Simulation summary

Crystal, Symmetry, Case, Method, Cell length a [angstrom], "Doped-site bond distance d_avg, averaged over the 14 nearest neighbours [angstrom]", Relative variation of the volume per atom [%]
cubic Nb3Te, Pm-3n, "As-for-Nb substitution, dopant: As, 4.17%", r²SCAN, 5.284, 3.152, 0.774